DFT results

a single W adatom at a close-packed step of Rh(100) was studied in PBEsol (remark: the same calculation in r2SCAN+rVV10 missed its lab check on metal adatoms; the adatom is metastable, as it's lower once it enters or rearranges the surface), where its adatom adsorption energy at the lower step edge, referenced to the isolated atom (negative if bound) equals -8.790 eV.

Within RPBE, a single Mn adatom at a close-packed step on vicinal Al(100) (remark: the same calculation in r2SCAN+rVV10 missed its lab check on metal adatoms; the adatom is metastable, as it's lower once it enters or rearranges the surface) is found to have an adatom adsorption energy at the lower step edge, referenced to the isolated atom (negative if bound) of -2.615 eV.